Q: What does DFT (PBEsol) give for the band of the O-H stretch of weakly hydrogen-bonded OH bonded to Si (the higher in wavenumber of 2 such; one mode per cell) at the reacting site after the step O-Ru(C5H5)* + H2O + H2O → O-Ru(OH)* + CpH + H2O (earlier: RuCp2 binds at O-H and loses Cp as CpH) on (101) surface of α-cristobalite SiO$_2$ with 4.9 Q³ silanols/nm² (1.6 nm² per periodic cell) (remark: such values missed their lab check in r2SCAN+rVV10; the product may have lower forms)?
A: The harmonic frequency ω is 3547 cm^-1.

Task: estimate the r2SCAN meta-GGA result for the Hf$_{\mathrm{Al}}$–O$_{\mathrm{i}}$ pair in α-Al$_2$O$_3$ (charge -1, C1 symmetry, local vibrational mode: the 2nd highest of 3, mostly of atoms other than the defect's O) (remark: its lab check passed, but had no case like this).
Answer: harmonic frequency ω 946 cm^-1, harmonic wavenumber for a supercell of 80 lattice sites with single-k-point sampling 954 cm^-1 and harmonic wavenumber after ¹⁶O → ¹⁸O isotopic substitution of the defect's oxygen 944 cm^-1

Q: What does PBEsol at r2SCAN's lattice give for the B$_{\mathrm{Ga}}$–V$_{\mathrm{N}}$ pair in GaN (charge +3, Cs symmetry, local vibrational mode: the 3rd highest of 9, mostly of atoms other than the defect's B)?
A: The harmonic frequency ω is 801 cm^-1.

Task: estimate the r2SCAN+rVV10 result for a gain peak (mostly the O-H stretch of hydrogen-bonded OH bonded to two Hf; the higher in wavenumber of 2 such) in the infrared difference spectrum (after less before, reacting groups only, field normal to the surface, 20 cm-1 line width) of the step O-H* + MoO2Cl2 → O-MoO2Cl* + HCl on amorphous HfO$_2$ slab bearing 6.7 OH per square nanometer of surface (1.2 nm² per periodic cell) (remark: such values missed their lab check in r2SCAN+rVV10; one small patch, and a learned potential made the glass; the product may have lower forms).
Answer: harmonic frequency ω 3663 cm^-1

Task: estimate the DFT (PBEsol) result for the band of the bend of OH bonded to Ga (the lower in wavenumber of 2 such; one mode per cell) at the reacting site after the step O-ZrCl3* + H2O → O-ZrCl2(OH)* + HCl (earlier: ZrCl4 binds at O-H and loses Cl as HCl) on amorphous InGaZnO4 with 6.9 OH per nm² (1.2 nm² cell) (remark: such values missed their lab check in r2SCAN+rVV10; one small patch, and a learned potential made the glass; other bonds also changed, which the equation doesn't show; the product may have lower forms).
Answer: harmonic frequency ω 807 cm^-1

Q: What does PBEsol at r2SCAN's lattice give for an Al$_{\mathrm{Zn}}$ center in ZnO (charge +1, C3v symmetry, local vibrational mode: the highest of 5, 2-fold degenerate) (remark: its lab check passed, but had no case like this)?
A: The harmonic frequency ω is 670 cm^-1.

Task: estimate the DFT (PBEsol) result for the band of the rock of CH3 bonded to N (mixed with the antisymmetric deformation of CH3 bonded to N; the highest in wavenumber of 3 such; one mode per cell) at the reacting site after the step SiMe3(NMe2) → SiMe3* + NMe2* on bare β-Ga2O3(010) (1.4 nm² cell) (remark: such values missed their lab check in r2SCAN+rVV10; the product may have lower forms).
Answer: harmonic frequency ω 1194 cm^-1

Task: estimate the r2SCAN meta-GGA result for the H$_{\mathrm{i}}$–N$_{\mathrm{i}}$ pair in AlN (charge +1, C1 symmetry, local vibrational mode: the highest of 4, mainly a stretch of N-H).
Answer: harmonic frequency ω 3171 cm^-1, wavenumber ν̃ in the harmonic approximation for ²H on the defect's H site 2312 cm^-1 and harmonic vibrational frequency with the defect's ¹⁴N replaced by ¹⁵N 3164 cm^-1

Q: What does PBEsol at r2SCAN's lattice give for Se on Si's site next to interstitial Cl in diamond cubic Si (Fd-3m) (charge 0, Cs symmetry, local vibrational mode: the only one, mainly a stretch of Si-Cl)?
A: The harmonic wavenumber for a supercell of 64 lattice sites with single-k-point sampling is 525 cm^-1.

Q: What does HSE06-D3(BJ) give for the band of the scissor of NH2 bonded to Si (2 modes per cell) at the reacting site after the step N-H* + RuCp2 → N-Ru(C5H5)* + CpH on β-Si$_3$N$_4$(0001) (NH$_2$: 6.0 nm⁻², NH: 6.0 nm⁻²) (1.5 nm² per periodic cell) (remark: such values missed their lab check in r2SCAN+rVV10; the product may have lower forms)?
A: The mean harmonic wavenumber weighted by IR intensity is 1511 cm^-1.

Q: What does DFT (PBEsol) give for the band of the rock of CH3 bonded to Si (mixed with the rock of CH3 bonded to Ru and Si; the lower in wavenumber of 2 such; one mode per cell) at the reacting site before the step SiMe3* → SiMe2* + Me* (earlier: SiMe3(NMe2) dissociates at its bond to NMe2) on bare (0001)-oriented Ru (1.0 nm² per periodic cell) (remark: such values missed their lab check in r2SCAN+rVV10)?
A: The harmonic frequency ω is 683 cm^-1.

Q: What does PBEsol at r2SCAN's lattice give for the Si$_{\mathrm{In}}$–V$_{\mathrm{In}}$ pair in InP (charge -1, C1 symmetry, local vibrational mode: the highest of 7, mainly a stretch of P-Si)?
A: The harmonic wavenumber for a supercell of 64 lattice sites with single-k-point sampling is 434 cm^-1.

Q: What does RPBE at r2SCAN's lattice give for the B$_{\mathrm{Si}}$–Be$_{\mathrm{Si}}$ pair in 4H-SiC (4H polytype, charge -1, C1 symmetry, local vibrational mode: the 3rd highest of 3, mostly of atoms other than the defect's B and Be, in a phonon gap) (remark: its lab check passed, but had no case like this)?
A: The harmonic frequency ω is 700 cm^-1.

Task: estimate the rev-vdW-DF2 result for the band of the symmetric Mo-O stretch of O bonded to In and Mo (one mode per cell) at the reacting site after the step MoO2Cl2 → MoO2Cl* + Cl* on bare bixbyite In$_2$O$_3$(111) (1.8 nm² per periodic cell) (remark: such values missed their lab check in r2SCAN+rVV10; other bonds also changed, which the equation doesn't show; the product may have lower forms).
Answer: harmonic frequency ω 914 cm^-1

Q: What does RPBE at r2SCAN's lattice give for Hf on Y's site next to interstitial O in cubic Y2O3 (Ia-3) (charge -1, C1 symmetry, local vibrational mode: the highest of 3, mainly a stretch of Hf-O) (remark: its lab check passed, but had no case like this)?
A: The harmonic frequency ω is 669 cm^-1.

Q: What does DFT (PBEsol) give for the band of the C-H stretch of CH3 bonded to N (the 2nd highest in wavenumber of 3 such; one mode per cell) at the reacting site before the step NMe2* + H* → HNMe2 (earlier: HNMe2 dissociates at a bond to H) on bare (111)-oriented Ir (1.0 nm² per periodic cell) (remark: such values missed their lab check in r2SCAN+rVV10)?
A: The harmonic frequency ω is 2722 cm^-1.